First-principles data

formula, symmetry, functional, CIE L*, CIE a*, b*, chroma C*
C2TaTi, R-3m, r²SCAN, 63, 2, -8, 8